compound, space group, system, method, remark, result
DyRuNi, Imma, -3.6% biaxial strain in the (100) plane, PET-OMat-S (machine-learned potential), -, strain energy per atom 26.51 meV per atom; mean biaxial stress (tension positive) -7.627 GPa
Hf4AlC2Se, P-6m2, -0.75% biaxial strain in the (0001) plane, PET-MAD-S 1.6 (machine-learned potential), -, strain energy per atom 1.668 meV per atom; mean biaxial stress (tension positive) -2.246 GPa
corundum-type Mg4Ta2O9, P-3c1, +0.75% biaxial strain in the (0001) plane, PBEsol, -, strain energy per atom 1.138 meV per atom; mean biaxial stress (tension positive) 2.568 GPa
FeB, Cmcm, +1% uniaxial strain along [010], TPSS, doubtful, strain energy per atom 0.842 meV per atom; longitudinal stress in uniaxial tension (+) or compression (−) 3.662 GPa
In5AlP5Sb, P3m1, +2% uniaxial strain along [1-100], r2SCAN, -, strain energy per atom 2.469 meV per atom; longitudinal stress in uniaxial tension (+) or compression (−) 1.661 GPa
Ag2CuAl4, "R3m, rhombohedral", biaxially strained by -1% in the (0001) plane, PBEsol, -, strain energy per atom 1.833 meV per atom; mean biaxial stress (tension positive) -1.890 GPa
PtRhCo8, "P4/m, tetragonal", biaxially strained by +2% in the (001) plane, PBEsol, doubtful, strain energy per atom 6.863 meV per atom
Ga4SnSb2Te, "Fmm2, orthorhombic", biaxially strained by +1.6% in the (001) plane, PBEsol, -, strain energy per atom 3.364 meV per atom; mean biaxial stress (tension positive) 1.135 GPa
Ni4Pt4Cu, "I4/mmm, tetragonal", biaxially strained by +3% in the (110) plane, MACE-MPA-0 (machine-learned potential), -, strain energy per atom 12.90 meV per atom; mean biaxial stress (tension positive) 4.699 GPa
CaCoNi2Ga4, "R-3m, rhombohedral", biaxially strained by -1.5% in the (10-10) plane, MACE-MPA-0 (machine-learned potential), -, strain energy per atom 2.977 meV per atom; mean biaxial stress (tension positive) -2.011 GPa
AgCuInGaSe4, "I-4, tetragonal", biaxially strained by +3% in the (100) plane, r2SCAN, -, strain energy per atom 7.821 meV per atom; mean biaxial stress (tension positive) 1.689 GPa
MnIrPt6, "I4/mmm, tetragonal", "under biaxial strain of +2.4% in the (001) plane, other dimensions fixed", PET-OMat-S (machine-learned potential), -, strain energy per atom 25.50 meV per atom; mean biaxial stress (tension positive) 10.66 GPa